[HISS] B-for-Si substitution at a Si dangling bond whose Si is back-bonded to two C and one N, near the nitrided SiO2/4H-SiC(11-20) interface, 0.7 Å on the 4H-SiC side of interface 2 (remark: one site in one model; one charge is only metastable; the same calculation in HSE06 missed its lab check): E(+1/0) − EV in terms of the 4H-SiC valence band edge = -0.48 eV, E(0/-1) − EV in terms of the 4H-SiC valence band edge = 3.83 eV, E(-1/-2) − EV in terms of the 4H-SiC valence band edge = 4.33 eV
[TASK] interstitial C defect in the near-interface region of an Al2O3/4H-SiC(0001) stack, 3.1 Å from interface 1 on the amorphous Al2O3 side, Si face (0001) of 4H-SiC, q = +2: 1 Al + 2 O bonds, q = -4: 4 Al bonds (remark: one site in one model; a metastable level in HSE06; the same calculation in HSE06 missed its lab check): E(0/-1) − EV in terms of the 4H-SiC valence band edge = 1.50 eV